{"compound": "Sn substituting for Ge at the interface between GaAs and the Ge(001) substrate", "system": "impurity sheet density 0.78×10¹⁴ cm⁻²", "method": "r2SCAN", "segregation energy (from the interior of Ge) [eV]": -0.20, "shift of the band offsets (GaAs less Ge) [eV]": -0.01}
{"compound": "Si(111)/NiSi(101) heterointerface with Ge atoms occupying Si sites", "system": "impurity sheet density 0.97×10¹⁴ cm⁻²", "method": "r2SCAN", "remark": "an idealized interface; this method failed its lab check", "segregation energy (from the interior of Si) [eV]": -0.03, "segregation energy (from the interior of NiSi) [eV]": -0.47, "shift of the electron barrier (doped less clean) [eV]": 0.00}
{"compound": "F interstitial at the TiSi(101)/Si(001) interface", "system": "impurity sheet density 1.69×10¹⁴ cm⁻²", "method": "HSE06", "remark": "another sort of site lies lower; an idealized interface; the same calculation in r2SCAN failed its lab check", "segregation energy (from the interior of Si) [eV]": -1.36, "segregation energy (from the interior of TiSi) [eV]": -2.12, "partition energy (inside TiSi less inside Si) [eV]": 0.76, "shift of the electron barrier (doped less clean) [eV]": 0.02}
{"compound": "substitutional La on the Ti site at the C49-TiSi₂(010)/Si₀.₅Ge₀.₅(001) interface", "system": "impurity sheet density 1.62×10¹⁴ cm⁻²", "method": "HSE06", "remark": "a lone dopant may differ; an idealized interface; the same calculation in r2SCAN failed its lab check", "segregation energy (from the interior of C49-TiSi2) [eV]": -3.40, "shift of the electron barrier (doped less clean) [eV]": -0.06}
{"compound": "Cl interstitial at the NiSi(100)/Si(111) interface", "system": "impurity sheet density 1.3×10¹⁴ cm⁻²", "method": "HSE06", "remark": "another sort of site lies lower; the contact is strongly strained; a lone dopant may differ; an idealized interface; the same calculation in r2SCAN failed its lab check", "segregation energy (from the interior of Si) [eV]": -1.44, "segregation energy (from the interior of NiSi) [eV]": -3.38, "partition energy (inside NiSi less inside Si) [eV]": 1.94}
{"compound": "Mg substituting for Al or In at the In₀.₅Al₀.₅As/InP(001) interface", "system": "impurity sheet density 1.43×10¹⁴ cm⁻²", "method": "HSE06", "segregation energy (from the interior of InP) [eV]": -0.07, "segregation energy (from the interior of In0.5Al0.5As) [eV]": 0.02, "partition energy (inside In0.5Al0.5As less inside InP) [eV]": -0.09}
{"compound": "Zn substituting for Ga at the Al(001)/GaAs(001) interface, As-terminated", "system": "impurity sheet density 1.56×10¹⁴ cm⁻²", "method": "r2SCAN", "remark": "the reference site may not be converged; an idealized interface; this method failed its lab check on Si and Ge", "segregation energy (from the interior of GaAs) [eV]": -0.43}
{"compound": "interstitial H at the NiSi₀.₅Ge₀.₅(10-1)/Si₀.₅Ge₀.₅(111) interface", "system": "impurity sheet density 0.94×10¹⁴ cm⁻²", "method": "r2SCAN", "remark": "an idealized interface; this method failed its lab check", "segregation energy (from the interior of Si0.5Ge0.5) [eV]": -1.57, "segregation energy (from the interior of NiSi0.5Ge0.5) [eV]": -0.73}
{"compound": "Sb in place of Si at the interface of Er3Si5(0001) on Si(111)", "system": "1.3×10¹⁴ per cm²", "method": "r2SCAN", "remark": "a lone dopant may differ; an idealized interface; this method failed its lab check", "segregation energy (from the interior of Si) [eV]": -0.76, "segregation energy (from the interior of Er3Si5) [eV]": 0.45, "partition energy (inside Er3Si5 less inside Si) [eV]": -1.21}
{"compound": "Mg in place of Al, Ga or In at the interface of In0.5Al0.5As on In0.5Ga0.5As(001)", "system": "0.72×10¹⁴ per cm²", "method": "r2SCAN", "segregation energy (from the interior of In0.5Ga0.5As) [eV]": 0.04, "segregation energy (from the interior of In0.5Al0.5As) [eV]": -0.12}
{"compound": "Bi_Ge or Bi_Si at the Ge/Si(111) interface", "system": "impurity sheet density 1.95×10¹⁴ cm⁻²", "method": "r2SCAN", "segregation energy (from the interior of Si) [eV]": 0.01, "segregation energy (from the interior of Ge) [eV]": -0.19, "partition energy (inside Ge less inside Si) [eV]": 0.19}
{"compound": "N substituting for Si at the Si(001)/SiO₂ interface (dimer-containing model)", "system": "impurity sheet density 1.69×10¹⁴ cm⁻²", "method": "r2SCAN", "remark": "another sort of site lies lower; a lone dopant may differ; an idealized interface; this method failed its lab check", "segregation energy (from the interior of Si) [eV]": -1.11, "potential step from the dopant (rise of SiO2's bands against Si's) [eV]": -0.05}
{"compound": "C substituting for As at the As-terminated ErAs(001)/GaAs(001) interface", "system": "impurity sheet density 0.78×10¹⁴ cm⁻²", "method": "r2SCAN", "remark": "an idealized interface; this method failed its lab check on Si and Ge", "segregation energy (from the interior of GaAs) [eV]": -0.20, "segregation energy (from the interior of ErAs) [eV]": -1.04}
{"compound": "Te in place of Si at the interface of NiSi2(111) on Si(111), type B", "system": "1.95×10¹⁴ per cm²", "method": "HSE06", "remark": "an idealized interface; the same calculation in r2SCAN failed its lab check", "segregation energy (from the interior of Si) [eV]": -1.46, "segregation energy (from the interior of NiSi2) [eV]": -1.97, "partition energy (inside NiSi2 less inside Si) [eV]": 0.51, "shift of the electron barrier (doped less clean) [eV]": -0.58}
{"compound": "Si₀.₅Ge₀.₅/Si(001) heterojunction with Pb on an interfacial Ge or Si site", "system": "impurity sheet density 1.69×10¹⁴ cm⁻²", "method": "r2SCAN", "remark": "the alloy is an ordered stand-in", "segregation energy (from the interior of Si) [eV]": -0.05, "segregation energy (from the interior of Si0.5Ge0.5) [eV]": -0.01, "partition energy (inside Si0.5Ge0.5 less inside Si) [eV]": -0.04, "shift of the band offsets (Si0.5Ge0.5 less Si) [eV]": -0.01}
{"compound": "Te_Ge or Te_Si at the Ge/Si(001) interface", "system": "impurity sheet density 1.69×10¹⁴ cm⁻²", "method": "HSE06", "segregation energy (from the interior of Si) [eV]": 0.01, "segregation energy (from the interior of Ge) [eV]": -0.09, "partition energy (inside Ge less inside Si) [eV]": 0.11}
{"compound": "Se_Ge or Se_Si at the Ge/Si(110) interface", "system": "impurity sheet density 1.59×10¹⁴ cm⁻²", "method": "r2SCAN", "segregation energy (from the interior of Si) [eV]": -0.08, "segregation energy (from the interior of Ge) [eV]": 0.04, "partition energy (inside Ge less inside Si) [eV]": -0.12}
{"compound": "Te substituting for As at the Pd(001)/GaAs(001) interface", "system": "impurity sheet density 1.56×10¹⁴ cm⁻²", "method": "HSE06", "remark": "the reference site may not be converged; a lone dopant may differ; an idealized interface; the same calculation in r2SCAN failed its lab check on Si and Ge", "segregation energy (from the interior of GaAs) [eV]": -1.23}
{"compound": "GaAs(001) contacted by Pt(001), with hydrogen in an interstitial site at the interface", "system": "impurity sheet density 1.56×10¹⁴ cm⁻²", "method": "r2SCAN", "remark": "an idealized interface; this method failed its lab check on Si and Ge", "segregation energy (from the interior of GaAs) [eV]": -1.90, "segregation energy (from the interior of Pt) [eV]": -0.61, "partition energy (inside Pt less inside GaAs) [eV]": -1.29, "shift of the electron barrier (doped less clean) [eV]": -0.01}
{"compound": "Te in place of Ge or Si at the interface of Si0.75Ge0.25 on Si(110)", "system": "1.19×10¹⁴ per cm²", "method": "r2SCAN", "remark": "the alloy is an ordered stand-in", "segregation energy (from the interior of Si) [eV]": -0.05, "segregation energy (from the interior of Si0.75Ge0.25) [eV]": 0.01, "partition energy (inside Si0.75Ge0.25 less inside Si) [eV]": -0.06}
{"compound": "Ga substituting for Ge at the NiGe(001)/Ge(001) interface", "system": "impurity sheet density 1.03×10¹⁴ cm⁻²", "method": "HSE06", "remark": "the contact is strongly strained; an idealized interface; the same calculation in r2SCAN failed its lab check", "segregation energy (from the interior of Ge) [eV]": -0.77, "segregation energy (from the interior of NiGe) [eV]": -0.29, "partition energy (inside NiGe less inside Ge) [eV]": -0.48}
{"compound": "CoSi₂(001)/Si(001) interface with a half-monolayer of Co and interstitial O", "system": "impurity sheet density 1.69×10¹⁴ cm⁻²", "method": "r2SCAN", "remark": "the contact is strongly strained; an idealized interface; this method failed its lab check", "segregation energy (from the interior of Si) [eV]": -0.49, "segregation energy (from the interior of CoSi2) [eV]": -1.74, "partition energy (inside CoSi2 less inside Si) [eV]": 1.25}
{"compound": "Be substituting for Ga at the Pd(001)/GaAs(001) interface", "system": "impurity sheet density 0.78×10¹⁴ cm⁻²", "method": "r2SCAN", "remark": "a nearly equal site gives another shift; the reference site may not be converged; an idealized interface; this method failed its lab check on Si and Ge", "segregation energy (from the interior of GaAs) [eV]": -0.26}
{"compound": "interfacial La occupying the Ni site in the NiSi₀.₅Ge₀.₅(010)/Si₀.₅Ge₀.₅(001) junction", "system": "impurity sheet density 1.62×10¹⁴ cm⁻²", "method": "HSE06", "remark": "another sort of site lies lower; a nearly equal site gives another shift; an idealized interface; the same calculation in r2SCAN failed its lab check", "segregation energy (from the interior of NiSi0.5Ge0.5) [eV]": -2.24, "shift of the electron barrier (doped less clean) [eV]": 0.01}
{"compound": "Sc substituting for Al or Ga at the Al₀.₅Ga₀.₅As/GaAs(001) interface", "system": "impurity sheet density 1.56×10¹⁴ cm⁻²", "method": "HSE06", "segregation energy (from the interior of GaAs) [eV]": -0.09, "segregation energy (from the interior of Al0.5Ga0.5As) [eV]": 0.03, "partition energy (inside Al0.5Ga0.5As less inside GaAs) [eV]": -0.12, "shift of the band offsets (Al0.5Ga0.5As less GaAs) [eV]": 0.02}
{"compound": "Si substituting for Ga at the As-terminated ErAs(001)/GaAs(001) interface", "system": "impurity sheet density 0.78×10¹⁴ cm⁻²", "method": "r2SCAN", "remark": "a nearly equal site gives another shift; the reference site may not be converged; an idealized interface; this method failed its lab check on Si and Ge", "segregation energy (from the interior of GaAs) [eV]": -0.67}
{"compound": "S_N at the Pt(001)/GaN(0001) interface", "system": "impurity sheet density 0.71×10¹⁴ cm⁻²", "method": "r2SCAN", "remark": "the reference site may not be converged; an idealized interface; this method failed its lab check on Si and Ge", "segregation energy (from the interior of GaN) [eV]": -1.65}
{"compound": "Y in place of Ni at the interface of NiSi0.5Ge0.5(10-1) on Si0.5Ge0.5(111)", "system": "0.94×10¹⁴ per cm²", "method": "r2SCAN", "remark": "another sort of site lies lower; an idealized interface; this method failed its lab check", "segregation energy (from the interior of NiSi0.5Ge0.5) [eV]": -3.09, "shift of the electron barrier (doped less clean) [eV]": -0.05}
{"compound": "B in place of Al or Ga at the interface of Al0.5Ga0.5As on GaAs(001)", "system": "1.56×10¹⁴ per cm²", "method": "r2SCAN", "segregation energy (from the interior of GaAs) [eV]": 0.00, "segregation energy (from the interior of Al0.5Ga0.5As) [eV]": -0.06, "partition energy (inside Al0.5Ga0.5As less inside GaAs) [eV]": 0.05, "shift of the band offsets (Al0.5Ga0.5As less GaAs) [eV]": 0.00}
{"compound": "S substituting for As at the Pt(001)/GaAs(001) interface", "system": "impurity sheet density 1.56×10¹⁴ cm⁻²", "method": "HSE06", "remark": "the reference site may not be converged; an idealized interface; the same calculation in r2SCAN failed its lab check on Si and Ge", "segregation energy (from the interior of GaAs) [eV]": -1.27}
{"compound": "Ge in place of Ga at the interface of NiAl(001) on GaAs(001)", "system": "1.56×10¹⁴ per cm²", "method": "HSE06", "remark": "the reference site may not be converged; an idealized interface; the same calculation in r2SCAN failed its lab check on Si and Ge", "segregation energy (from the interior of GaAs) [eV]": -0.78}
{"compound": "P in place of N at the interface of Pt(001) on GaN(0001)", "system": "1.42×10¹⁴ per cm²", "method": "HSE06", "remark": "a lone dopant may differ; an idealized interface; the same calculation in r2SCAN failed its lab check on Si and Ge", "segregation energy (from the interior of GaN) [eV]": -2.56}